Calculated properties

the hafnium nickel silicide HfNiSi2 (Pmn21) (+1.5% uniaxial strain along [100]) was studied in PBE, where its lattice constant a equals 3.924 Å, its lattice constant b equals 5.645 Å, its lattice constant c equals 5.157 Å, its density equals 8.529 g/cm³, its mean distance to the nearest neighbour equals 2.471 Å and its shortest distance from Ni to its first shell of neighbours equals 2.386 Å. Within PBEsol, PbCdTe2O6 (Pm) is found to have a density of 6.929 g/cm³, a mean distance to the nearest neighbour of 2.005 Å, a lattice constant a of 4.016 Å, a lattice constant b of 5.779 Å, a lattice constant c of 6.931 Å and a β of the conventional cell of 92.19 °. LiAlTe2 (I-42d) was studied in PBE0@PBE, where its calculated smallest direct gap equals 3.676 eV. the bismuth germanide Bi4Ge (I4/mmm) was studied in PBE, where its formation energy equals 0.19 eV/atom.